Calculated properties

At the r2SCAN ΔSCF level, the complex formed by C substituting for O and W substituting for Hf (C_O–W_Hf) in m-hafnia (charge 0, on the O site with 3 Hf at 2.04 to 2.14 Å, atom: W with 1 C at 1.77 Å and 6 O at 2.02 to 2.47 Å, part of the defect) (remark: such values missed their lab check, which had only other elements) shows a core-level W 4f binding-energy shift (relative to W on Hf's site at charge +2) of -3.06 eV, an initial-state part of the W 4f shift (relative to W on Hf's site at charge +2) of -3.09 eV and a final-state (screening) part of the W 4f shift (relative to W on Hf's site at charge +2) of 0.03 eV.
According to HSE06 ΔSCF on r2SCAN geometries, the complex formed by Nb substituting for W and a vacant S site (Nb_W–Va_S) in 2H-tungsten disulfide (P6₃/mmc) (2H polytype, at the measured lattice, charge -1, atom: W with 5 S at 2.37 to 2.40 Å and 1 Nb at 3.05 Å, 2.4 Å from the defect) (remark: such values missed their lab check, which had only other elements) has a core-level W 4f binding-energy shift (relative to the perfect crystal) of -0.70 eV.